Compound; Space group; System; Functional; Remark; Result
BaMoSe3; Pm-3m, #221; -; hybrid DFT (HSE06); -; theoretical E_gap 0.00 eV
NbV5; Cmmm; -; DFT (r2SCAN); -; maximum first-shell bond length around niobium 3.097 Å
CaZrP2O8; C2/m, #12; -; SevenNet-0 (machine-learned potential); -; lowest zone-center optical phonon frequency (negative if imaginary) 58.30 1/cm
MgPb4S3Se2; R3m, #160; -; DFT (PBEsol); -; hole effective mass (harmonic mean over directions) 0.790 m_0
LaZn2GeP; Cmcm, #63; -; vdW-DF-cx; -; density of states within about 0.2 eV of the Fermi energy 0.243 states/eV per atom
Np; P4/nmm; -; SevenNet-l3i5 (machine-learned potential); -; lowest zone-center optical phonon frequency (negative if imaginary) 39.87 1/cm
CrB-type NbB; Cmcm; -2% uniaxial strain along [100]; PBEsol+DMFT; -; "largest long-lived d-shell local moment in the paramagnetic state 0.008 Bohr magnetons; largest instantaneous d-shell magnetic moment 1.681 Bohr magnetons; quasiparticle mass enhancement 1.067"
Mn2Ni3Zn; P-3m1, #164; -; DFT (r2SCAN); -; "density of states within about 0.4 eV of the Fermi energy 0.396 states/eV per atom; spin polarisation in the vicinity of the Fermi level -21.07 %; largest atomic spin magnetic moment 3.781 Bohr magnetons"
Sr2SnBr8; C2/m, #12; -; DFT (LDA); doubtful: it includes the strain energy of another functional's geometry; formation enthalpy -1.69 eV per atom
SO3; P2_1/c, #14; [001]–[010] shear strain: +6.75%; PET-OMat-S+D3(BJ) (machine-learned potential); -; "strain energy per atom 1.392 meV atom⁻¹; shearing stress (τ) 0.397 GPa"
MoIr3; P6_3/mmc, #194; ε_biax = -0.5% in the (0001) plane; DFT (r2SCAN); doubtful: the average over energy may be far from the value at the Fermi level itself, and can even change the other way; density of states within about 0.2 eV of the Fermi energy 0.570 states/eV per atom
ScAuSn; P6_3/mmc, #194; -; PET-MAD-S 1.6 (machine-learned potential); -; "VRH shear modulus G 20.32 GPa; VRH-averaged elastic modulus E 56.29 GPa; energy relative to the P-62m phase 43.62 meV atom⁻¹; Hill-averaged Poisson ratio 0.385; longitudinal acoustic velocity (polycrystalline average) 3.358 km/s; transverse wave speed cT in a polycrystalline solid 1.452 km/s"